Calculations on an O atom (bonded to 2 In and 2 Zn; 3.83 Å from the defect) at interstitial H (charge -1; as a hydroxyl; nearest metals Zn at 2.4 Å, Zn at 2.4 Å, In at 2.5 Å, Ga at 2.6 Å and In at 2.6 Å) in amorphous InGaZnO4 generated with a cooling rate of 270 K/ps with r2SCAN meta-GGA (remark: not checked against measurements; a learned potential made the glass; metals trap two of the electrons, and in HSE06 such forms are almost never as stable as charge +1; without the cell's charged background, about 0.2 eV higher per unit of positive charge; with the core hole its sign may differ) yield an initial-state O 1s binding-energy shift (relative to its element's mean in the defect-free film) of -0.08 eV and an initial-state O 1s binding-energy shift (relative to the same atom without the defect) of -0.32 eV.